We ran r2SCAN+rVV10 on Rb<sub>3</sub>GaSe<sub>3</sub> in C2/m and found that its number of electrons in occupied 4p states per Rb atom is 6.0, its rubidium 4p band centre (filled states only, valence band top at zero) is -10.48 eV, its number of electrons in occupied 4s states per Ga atom is 1.0, its gallium 4s band centre (filled states only, valence band top at zero) is -6.39 eV, its number of electrons in occupied 4p states per Ga atom is 1.8 and its number of electrons in occupied 4p states per Se atom is 5.0.
We ran DFT (r2SCAN) on FeCo<sub>6</sub>Ga<sub>3</sub> in P2<sub>1</sub>/m and found that its number of electrons in occupied 3d states per Fe atom is 6.6, its centroid of the occupied Fe 3d PDOS (E<sub>F</sub> = 0) is -3.35 eV, its number of electrons in occupied 3d states per Co atom is 7.8, its centroid of the occupied Co 3d PDOS (E<sub>F</sub> = 0) is -2.44 eV, its number of electrons in occupied 4s states per Ga atom is 1.1 and its centroid of the occupied Ga 4s PDOS (E<sub>F</sub> = 0) is -7.71 eV.
When VCu<sub>3</sub>Zn<sub>2</sub> in P4/mmm is calculated with DFT (r2SCAN), the number of electrons in occupied 3d states per V atom is 4.0, the centroid of the occupied V 3d PDOS (E<sub>F</sub> = 0) is -1.46 eV, the number of electrons in occupied 3d states per Cu atom is 9.8, the centroid of the occupied Cu 3d PDOS (E<sub>F</sub> = 0) is -3.32 eV, the number of electrons in occupied 3d states per Zn atom is 10 and the centroid of the occupied Zn 3d PDOS (E<sub>F</sub> = 0) is -7.80 eV.
We ran DFT (r2SCAN) on Zr<sub>6</sub>RuZn in I4/mmm and found that its number of electrons in occupied 4d states per Zr atom is 3.1, its centroid of the occupied Zr 4d PDOS (E<sub>F</sub> = 0) is -1.65 eV, its number of electrons in occupied 4d states per Ru atom is 7.4, its centroid of the occupied Ru 4d PDOS (E<sub>F</sub> = 0) is -2.57 eV, its number of electrons in occupied 3d states per Zn atom is 9.9 and its centroid of the occupied Zn 3d PDOS (E<sub>F</sub> = 0) is -7.62 eV.
When ScCr<sub>2</sub>B<sub>6</sub> in Immm is calculated with DFT (r2SCAN), the number of electrons in occupied 3d states per Sc atom is 1.7, the centroid of the occupied Sc 3d PDOS (E<sub>F</sub> = 0) is -2.97 eV, the number of electrons in occupied 3d states per Cr atom is 5.1, the centroid of the occupied Cr 3d PDOS (E<sub>F</sub> = 0) is -3.04 eV, the number of electrons in occupied 2p states per B atom is 2.5 and the centroid of the occupied B 2p PDOS (E<sub>F</sub> = 0) is -5.28 eV.
We ran DFT (r2SCAN) on Ba<sub>2</sub>MgTe<sub>3</sub>O<sub>12</sub> in R-3m and found that its number of electrons in occupied 2p states per O atom is 5.1 and its oxygen 2p band centre (filled states only, valence band top at zero) is -2.42 eV.
We ran DFT (r2SCAN) on LiTl<sub>3</sub>F<sub>6</sub> in Fm-3m and found that its number of electrons in occupied 6s states per Tl atom is 1.4, its thallium 6s band centre (filled states only, valence band top at zero) is -2.22 eV, its number of electrons in occupied 6p states per Tl atom is 0.5, its thallium 6p band centre (filled states only, valence band top at zero) is -3.18 eV, its number of electrons in occupied 2p states per F atom is 5.6 and its fluorine 2p band centre (filled states only, valence band top at zero) is -2.36 eV.
When Sr<sub>3</sub>In<sub>8</sub>Sn<sub>3</sub> in Immm is calculated with DFT (r2SCAN), the number of electrons in occupied 5p states per Sn atom is 2.6 and the centroid of the occupied Sn 5p PDOS (E<sub>F</sub> = 0) is -2.92 eV.
We ran DFT (r2SCAN) on Ca<sub>2</sub>Pd<sub>6</sub>BiSb in C2/m and found that its number of electrons in occupied 4d states per Pd atom is 9.5, its centroid of the occupied Pd 4d PDOS (E<sub>F</sub> = 0) is -2.80 eV, its number of electrons in occupied 6s states per Bi atom is 1.7, its centroid of the occupied Bi 6s PDOS (E<sub>F</sub> = 0) is -11.63 eV, its number of electrons in occupied 6p states per Bi atom is 3.6 and its centroid of the occupied Bi 6p PDOS (E<sub>F</sub> = 0) is -3.39 eV.
When Y5Zn4Al in P4/mmm is calculated with DFT (r2SCAN), the number of electrons in occupied 4d states per Y atom is 2.4, the centroid of the occupied Y 4d PDOS (E<sub>F</sub> = 0) is -1.77 eV, the number of electrons in occupied 3d states per Zn atom is 9.9, the centroid of the occupied Zn 3d PDOS (E<sub>F</sub> = 0) is -7.20 eV, the number of electrons in occupied 3p states per Al atom is 2.4 and the centroid of the occupied Al 3p PDOS (E<sub>F</sub> = 0) is -1.95 eV.
We ran DFT (r2SCAN) on CaPdZnSi2 in I-4m2 and found that its number of electrons in occupied 4d states per Pd atom is 9.4, its centroid of the occupied Pd 4d PDOS (E<sub>F</sub> = 0) is -3.71 eV, its number of electrons in occupied 3d states per Zn atom is 9.9, its centroid of the occupied Zn 3d PDOS (E<sub>F</sub> = 0) is -7.71 eV, its number of electrons in occupied 3p states per Si atom is 3.5 and its centroid of the occupied Si 3p PDOS (E<sub>F</sub> = 0) is -3.23 eV.
When Sc<sub>2</sub>MoRh<sub>5</sub>B<sub>2</sub> in P4/mbm is calculated with DFT (r2SCAN), the number of electrons in occupied 3d states per Sc atom is 1.7, the centroid of the occupied Sc 3d PDOS (E<sub>F</sub> = 0) is -3.05 eV, the number of electrons in occupied 4d states per Mo atom is 5.1, the centroid of the occupied Mo 4d PDOS (E<sub>F</sub> = 0) is -2.86 eV, the number of electrons in occupied 4d states per Rh atom is 8.2 and the centroid of the occupied Rh 4d PDOS (E<sub>F</sub> = 0) is -3.59 eV.
When ordered CaRuGe<sub>0.5</sub>Si<sub>0.5</sub> in P4mm is calculated with DFT (r2SCAN), the number of electrons in occupied 4d states per Ru atom is 7.7, the centroid of the occupied Ru 4d PDOS (E<sub>F</sub> = 0) is -2.22 eV, the number of electrons in occupied 4s states per Ge atom is 1.5, the centroid of the occupied Ge 4s PDOS (E<sub>F</sub> = 0) is -8.97 eV, the number of electrons in occupied 4p states per Ge atom is 3.2 and the centroid of the occupied Ge 4p PDOS (E<sub>F</sub> = 0) is -3.00 eV.
When Y2InSn in P4/mmm is calculated with DFT (r2SCAN), the number of electrons in occupied 5s states per Sn atom is 1.4, the centroid of the occupied Sn 5s PDOS (E<sub>F</sub> = 0) is -7.64 eV, the number of electrons in occupied 5p states per Sn atom is 2.9 and the centroid of the occupied Sn 5p PDOS (E<sub>F</sub> = 0) is -2.51 eV.
We ran DFT (r2SCAN) on Sr<sub>11</sub>(CN<sub>2</sub>)<sub>2</sub>N<sub>6</sub> in P4<sub>2</sub>/mnm and found that its number of electrons in occupied 2p states per C atom is 2.0, its carbon 2p band centre (filled states only, valence band top at zero) is -6.98 eV, its number of electrons in occupied 2p states per N atom is 4.5 and its nitrogen 2p band centre (filled states only, valence band top at zero) is -1.89 eV.
We ran DFT (r2SCAN) on Ho<sub>2</sub>Ni<sub>2</sub>Sn in P4/mbm and found that its number of electrons in occupied 5d states per Ho atom is 2.3, its centroid of the occupied Ho 5d PDOS (E<sub>F</sub> = 0) is -2.42 eV, its number of electrons in occupied 3d states per Ni atom is 8.9, its centroid of the occupied Ni 3d PDOS (E<sub>F</sub> = 0) is -1.79 eV, its number of electrons in occupied 5s states per Sn atom is 1.3 and its centroid of the occupied Sn 5s PDOS (E<sub>F</sub> = 0) is -7.89 eV.